DFT results

[DFT (PBEsol)] CdHgTe2 in No. 123, periodic 1/1 multilayer: volume = 27.1 Å3/atom
[r2SCAN meta-GGA] HfTiNb4 in No. 38, periodic 1/1 multilayer: volume = 18.5 Å3/atom